First-principles data

2H-molybdenum disulphide [P6₃/mmc, hexagonal], sodium-for-molybdenum substitution, sublattice concentration 1/18 by HSE06+D3(BJ) (remark: doubtful: it includes the strain energy of another functional's geometry) → ΔE_sub 6.63 eV
Zn₄S₃Se [P6₃mc, hexagonal], antimony-for-selenium substitution, sublattice concentration 1/6 by DFT-HSE06 (remark: doubtful: it includes the strain energy of another functional's geometry) → ΔE_sub 3.01 eV
orthorhombic CuGeO3 [Pmma], Ag substituting for Ge, 1 in 8 by rVV10 (remark: not the ground state) → ΔE_sub 5.29 eV
Sr₂SeBr₂, sulfur-for-bromine substitution in a sheet, sublattice concentration 1/14 by DFT-r2SCAN → ΔE_sub 2.76 eV
Cu₂GeTe₃ (copper germanium telluride) [Cm, monoclinic], carbon-for-germanium substitution, sublattice concentration 1/5 by DFT-r2SCAN → ΔE_sub 3.49 eV
WAs₂ (tungsten diarsenide) [C2/m, monoclinic], tellurium-for-tungsten substitution, sublattice concentration 1/12 by DFT-PBEsol → ΔE_sub 3.37 eV
TaNbMoCr [F4̄3m, cubic], silver-for-molybdenum substitution, sublattice concentration 1/8 by DFT-PBEsol (remark: doubtful) → ΔE_sub 1.44 eV
Pb₃Hf₂SnO₉ [P3m1, trigonal], sulfur-for-oxygen substitution (site 2 of 3), sublattice concentration 1/18 by DFT-HSE06 (remark: doubtful: it includes the strain energy of another functional's geometry) → ΔE_sub 3.18 eV
Cd₅ZnSe₅Te [P1, triclinic], chlorine-for-selenium substitution (site 2 of 5), sublattice concentration 1/10 by DFT-PBEsol → ΔE_sub 0.58 eV
Sr₃B₂O₆ [R3̄c, rhombohedral], gallium-for-boron substitution, sublattice concentration 1/8 by vdW-DF3-opt1 (remark: doubtful: it includes the strain energy of another functional's geometry) → ΔE_sub 3.34 eV
Ba₂Pt₆BGe [R3̄m, rhombohedral], oxygen-for-boron substitution, sublattice concentration 1/4 by DFT-PBEsol → ΔE_sub 0.02 eV
CsCl-type ruthenium monosilicide, scandium-for-ruthenium substitution, sublattice concentration 1/16 by DFT-HSE06 → ΔE_sub 3.04 eV
MgTiCu4 [F-43m], Hf substituting for Ti, 1 in 4 by DFT-HSE06 (remark: doubtful: it includes the strain energy of another functional's geometry) → ΔE_sub -0.60 eV
ZrNbSi₂As₂ [P4mm, tetragonal], tungsten-for-zirconium substitution, sublattice concentration 1/4 by r2SCAN-L (remark: doubtful: it includes the strain energy of another functional's geometry) → ΔE_sub 1.96 eV
Ti₂HgCl₄ [P1̄, triclinic], bromine-for-chlorine substitution (site 2 of 2), sublattice concentration 1/16 by HSE06+D3(BJ) (remark: doubtful: it includes the strain energy of another functional's geometry) → ΔE_sub 0.45 eV
TlBr (thallium(I) bromide) [P6₃/mmc, hexagonal], mercury-for-thallium substitution, sublattice concentration 1/18 by DFT-r2SCAN → ΔE_sub 1.86 eV
NiSiP2 [P3m1], Ga substituting for Si, 1 in 9 by DFT (LDA) (remark: doubtful: it includes the strain energy of another functional's geometry) → ΔE_sub 0.18 eV
Co (cobalt) [Fm3̄m, cubic], substitutional hafnium, sublattice concentration 1/27 by DFT-r2SCAN (remark: doubtful) → ΔE_sub 0.45 eV
Y6Te3Se2 [C2/m], S substituting for Se, 1 in 6 by DFT-PBEsol → ΔE_sub -0.52 eV
LiNbO3-type zinc metatitanate [R3c, rhombohedral], iridium-for-titanium substitution, sublattice concentration 1/8 by vdW-DF2 (remark: doubtful: it includes the strain energy of another functional's geometry) → ΔE_sub 7.98 eV
LaPdGaAl [R3m], Ge substituting for Ga, 1 in 8 by DFT-r2SCAN → ΔE_sub -0.32 eV
MgH₄O₂I₂ [C2/m, monoclinic], tellurium-for-iodine substitution, sublattice concentration 1/6 by BEEF-vdW (remark: doubtful: it includes the strain energy of another functional's geometry) → ΔE_sub 2.40 eV
chalcopyrite zinc germanium phosphide [I4̄2d, tetragonal], palladium-for-zinc substitution, sublattice concentration 1/8 by optB88-vdW (remark: doubtful: it includes the strain energy of another functional's geometry) → ΔE_sub 0.98 eV
15R-zinc sulphide, bismuth-for-zinc substitution (site 4 of 5), sublattice concentration 1/15 by PET-OMAD-S (machine-learned potential) → ΔE_sub 2.73 eV